Simulation summary

[DD-RSH-CAM] HgSe₃Te₃Zn₅ [Cm], neutral Se vacancy (VSe) (next to 2 Hg and 2 Zn), cell size N_atoms = 36: theoretical widest gap near the Fermi level = 1.992 eV, theoretical gap between filled and empty levels = 1.992 eV
[r2SCAN+D4] CdTe₃Zn₂ [P3m1]: theoretical widest gap near the Fermi level = 1.346 eV, theoretical gap between filled and empty levels = 1.346 eV